Computed values

1. Ba6PtSb2N (space group P21/c): r2SCAN+rVV10 5d-projected local density of states at the Fermi level per eV per barium atom 0.33, 5d-projected local density of states at the Fermi level per eV per platinum atom 0.010, 5s-projected local density of states at the Fermi level per eV per antimony atom 0.015, 5p-projected local density of states at the Fermi level per eV per antimony atom 0.082, 2p-projected local density of states at the Fermi level per eV per nitrogen atom 0.092
2. Fe2CsCl8 (space group C2/m): r2SCAN+U+rVV10 magnetic moment per atom 0.00 μB per atom
3. C18H20N2O6S2 (space group C2): r2SCAN+rVV10 electron effective mass for density of states calculations 9.6 m₀, effective density of states in the conduction band at 300 K 7.5e+20 cm^-3, spacing of the two lowest CBs 0.14 eV, hole effective mass mh* 31 m₀, valence-band density-of-states effective mass 12 m₀, NV (300 K) 1.1e+21 cm^-3
4. PtPdHf (space group I4mm): r²SCAN 5d-projected local density of states at the Fermi level per eV per hafnium atom 0.84, 4d-projected local density of states at the Fermi level per eV per palladium atom 0.13, 5d-projected local density of states at the Fermi level per eV per platinum atom 0.18
5. In5Mg (space group Cmmm): r²SCAN mean Bader charge on magnesium atoms 1.40 e, mean Bader charge on indium atoms -0.28 e
6. Ti3CoCu2S8 (space group R-3m): r²SCAN magnetic polarization J 0.044 T, DOS spin polarization at EF 78 %
7. La2Te4SO14 (space group P-1): r2SCAN shifted to the HSE06 gap E_onset (direct absorption, α = 1/μm) 4.86 eV, computed absorption onset relative to the band gap 0.10 eV, E_onset (direct absorption, α = 10/μm) 5.10 eV, direct absorption coefficient at 589 nm 0.00 per μm, theoretical maximum power conversion efficiency of a 0.5 μm thick solar cell from direct absorption 0.0 %
8. Ga5CoLa3 (space group P-62m): r²SCAN 5d-projected local density of states at the Fermi level per eV per lanthanum atom 0.67, 4f-projected local density of states at the Fermi level per eV per lanthanum atom 0.075, 3d-projected local density of states at the Fermi level per eV per cobalt atom 0.94, 4s-projected local density of states at the Fermi level per eV per gallium atom 0.035, 4p-projected local density of states at the Fermi level per eV per gallium atom 0.47
9. ScMn2BiO6 (space group R3): r2SCAN+U shifted to the HSE06 gap computed absorption onset relative to the band gap 0.43 eV, E_onset (direct absorption, α = 10/μm) 1.81 eV, direct absorption coefficient at 589 nm 28 per μm, theoretical maximum power conversion efficiency of a 0.5 μm thick solar cell from direct absorption 19.3 %
10. AlRh4Ca2Si3 (space group P-4m2): r²SCAN unscreened Drude ħω_p 4.18 eV, smallest eigenvalue of the unscreened plasma frequency tensor 3.45 eV, energy of the lowest-lying plasmon 17.18 eV, −ε1/ε2 at 633 nm 0.51, solar absorptance of an opaque sample 37 %, visible transmittance T_vis at a film thickness of 10 nm 33 %
11. MgRb2I2Cl2 (space group I4/mmm): r2SCAN shifted to the HSE06 gap + SOC E_onset (direct absorption, α = 1/μm) 4.55 eV, computed absorption onset relative to the band gap 0.21 eV, E_onset (direct absorption, α = 10/μm) 5.96 eV, direct absorption coefficient at 589 nm 0.00 per μm, theoretical maximum power conversion efficiency of a 0.5 μm thick solar cell from direct absorption 0.0 %
12. Ga3Pd2Rh (space group P4/mmm): r²SCAN unscreened Drude ħω_p 5.84 eV, smallest eigenvalue of the unscreened plasma frequency tensor 5.77 eV, energy of the lowest-lying plasmon 18.22 eV, −ε1/ε2 at 633 nm 0.52, solar absorptance of an opaque sample 37 %, visible transmittance T_vis at a film thickness of 10 nm 40 %